{"formula": "vacuum-separated HfO2 (110) slab containing 6 cation planes and constructed from the tetragonal structure (space group P42/nmc)", "case": "indexed on a 3.6 × 3.6 × 5.2 Å cell, with 4 H2O taken up on each face per 26 Å² cell", "xc": "r²SCAN on r²SCAN+rVV10 geometries", "remark": "the same calculation in r2SCAN+rVV10 missed its lab check; the bare film was held to its symmetry", "energy change from the bare film (per H2O taken up, negative if favorable) [eV]": -1.253}
{"formula": "decomposition of surface-bound TiCl to Ti* and Cl* on Si-terminated C54 TiSi2 (111)", "xc": "harmonic transition-state theory on RPBE//rev-vdW-DF2", "log10 of the forward rate constant in s⁻¹ (200 °C)": -2.5, "log10 of the forward rate constant in s⁻¹ (300 °C)": 0.0, "log10 of the forward rate constant in s⁻¹ (400 °C)": 1.9, "log10 of the backward rate constant in s⁻¹ (300 °C, per site at unit coverages)": 11.3}
{"formula": "gaseous AlHFCl", "case": "name: chlorofluorohydridoaluminium", "xc": "PBE0-D3(BJ)//ωB97X-D3(BJ)", "vertical ionization energy [eV]": 11.95, "adiabatic ionization energy [eV]": 11.27}
{"formula": "6-atom Ag nanocluster on adsorbate-free beta-Mo2N(001)", "case": "lowest form found, unreacted with the surface", "xc": "r²SCAN+rVV10", "remark": "this method missed its lab check; the slab's magnetism may be an artefact", "binding energy per atom against isolated adatoms (positive if bound) [eV]": 0.11, "energy to detach one atom as an isolated adatom [eV]": -0.31, "energy per atom relative to the bulk metal [eV]": 0.23, "binding energy per atom against free atoms (positive if bound) [eV]": 2.94, "energy to split into adsorbed clusters of 3 and 3 atoms [eV]": 0.84}
{"formula": "gas-phase dissociative ionization e⁻ + Zr(MeCp)(OMe) → Zr(MeCp)⁺ + OCH3 + 2 e⁻", "xc": "PBE0-D3(BJ)//ωB97X-D3(BJ)", "remark": "not checked against measurements", "thermochemical threshold energy at 0 K [eV]": 10.30}
{"formula": "4H-SiC", "sg": "P63mc", "case": "W on Si's site, on the quasi-cubic site of Si, net spin 1 μB at charge +1 and 2 μB at charge 0", "xc": "HSE06", "remark": "such energies were too low in their lab check", "vertical emission energy if radiative (electron capture at charge +1) [eV]": 1.13, "vertical photoionization energy (electron release from charge 0) [eV]": 1.79, "vertical emission energy if radiative (hole capture at charge 0) [eV]": 1.35, "vertical photoionization energy (hole release from charge +1) [eV]": 2.01}
{"formula": "RuH2(PF3)2 adsorbed on Ru/Si-terminated CsCl-type RuSi(110)", "xc": "RPBE//rev-vdW-DF2", "remark": "the same calculation in rev-vdW-DF2 missed its lab check", "formation energy (against Ru(s), HF(g), PH3(g) and H2(g)) [eV]": -3.45}
{"formula": "bare W(110) slab", "case": "reaction Ru(tmm)(CO)3 → Ru(tmm)(CO)2* + CO* (Ru(tmm)(CO)3 = tricarbonyl(trimethylenemethane)ruthenium) at a full inhibitor layer of butanethiol (bound by BuSH → C4H9* + S* + ½ H2; 2.7 per nm²), less one molecule per cell,, 1.48 nm² cell, gas at 10 Pa", "xc": "transition-state theory on r²SCAN+rVV10", "remark": "not checked against measurements; an unconfirmed saddle; the inhibitors move aside, over an unknown barrier; with estimated vibrations", "Arrhenius activation energy of the reaction from the adsorbed state (250 °C) [eV]": 1.20, "log10 of the prefactor of the reaction from the adsorbed state in s⁻¹ (250 °C)": 13.1, "log10 of the rate constant of the reaction from the adsorbed state in s⁻¹ (250 °C)": 1.5, "log10 of the reverse rate constant in s⁻¹ (250 °C)": 5.4, "log10 of the forward rate per site in s⁻¹, ignoring the reverse reaction (250 °C)": 1.5}
{"formula": "α-quartz silica", "case": "complex formed by a substitutional germanium impurity at the silicon site and a substitutional phosphorus impurity at the silicon site, charge 0, spin 1/2, about C1 symmetry, nucleus: Ge with 4 O at 1.78 to 2.12 Å, part of the defect and with the most spin", "xc": "r²SCAN on HSE06 geometries", "remark": "this charge is never the stable one", "quadrupole coupling eQVzz/h of ⁷³Ge [MHz]": 39.0, "net spin on the atom (in its Voronoi cell) [electrons]": 0.487}
{"formula": "Si3N4(0001) (β phase, NH2: 6.0 nm⁻², NH: 6.0 nm⁻²)", "case": "Cl atom (in AlClH2N; bonded to Al; accepting an H bond from N) of the adsorbed product of the step N-AlMeCl* + NH3 → N-AlCl(NH2)* + CH4 (earlier: AlMe2Cl monomer binds at N-H and loses Me as CH4), coverage 0.67 per nm²", "xc": "r²SCAN ΔSCF on r²SCAN+rVV10 geometries", "remark": "its lab check passed, but had no case like this; the product may have lower forms", "core-level Cl 2p3/2 binding energy (from the vacuum level of the adsorbate-free surface, calibrated to one measured line) [eV]": 202.55}
{"formula": "the gas-phase dissociative ionization e⁻ + nPrNH2 → nPr⁺ (rearranged) + NH2 + 2 e⁻", "case": "parent molecule: propylamine", "xc": "r²SCAN-D4//ωB97X-D3(BJ)", "thermochemical threshold energy at 0 K [eV]": 10.50}
{"formula": "gallium zinc oxide (amorphous, 2 Ga per 1 Zn)", "case": "Ga atom (bonded to 5 O; 3.25 Å from the defect) at an O vacancy holding one H (charge +1; as H on metal; the missing O was bonded to 3 Ga; nearest metals Ga at 1.9 Å, Ga at 2.4 Å, Ga at 2.6 Å, Ga at 3.0 Å and Zn at 3.3 Å)", "xc": "r2SCAN", "remark": "not checked against measurements; a learned potential made the glass; includes a lasting rearrangement of the glass; without the cell's charged background, about 0.2 eV higher per unit of positive charge; with the core hole its sign may differ", "initial-state Ga 1s binding-energy shift (relative to its element's mean in the defect-free film) [eV]": -0.54, "initial-state Ga 1s binding-energy shift (relative to the same atom without the defect) [eV]": -0.38}
{"formula": "Al(pentane-2,4-dionato)(CH3)2 adsorbate on CoAl(110) with mixed Al/Co termination", "case": "acac: acetylacetonate", "xc": "rev-vdW-DF2", "remark": "this method missed its lab check", "adsorption energy (negative if bound) [eV]": -2.02, "formation energy (against Al(s), CH4(g), H2O(g) and H2(g)) [eV]": 2.65}
{"formula": "hexagonal YMgAg", "sg": "P-62m", "case": "r2SCAN structure", "xc": "r2SCAN", "ballistic conductance per area (across the (0001) plane) [×10¹⁵ S/m²]": 0.638, "ballistic conductance per area (across the (10-10) plane) [×10¹⁵ S/m²]": 0.361, "ballistic conductance per area (across the (11-20) plane) [×10¹⁵ S/m²]": 0.363, "ballistic conductance per area (across the (10-11) plane) [×10¹⁵ S/m²]": 0.624}
{"formula": "gaseous Ni(CO)3(PF3)⁺", "case": "doublet, cation of: tricarbonyl(trifluorophosphine)nickel", "xc": "ωB97X-D3(BJ)", "Ni-C distance (center to ligand) [Å]": 1.965, "Ni-P distance [Å]": 2.265, "C-Ni-C angle [degrees]": 118, "C-Ni-P angle [degrees]": 99}
{"formula": "gas-phase electron-impact dissociative ionization PH2Cl + e⁻ → Cl⁺ + PH2 + 2e⁻", "xc": "PBE0-D3(BJ)//ωB97X-D3(BJ)", "remark": "not checked against measurements", "thermochemical threshold energy at 0 K [eV]": 16.28}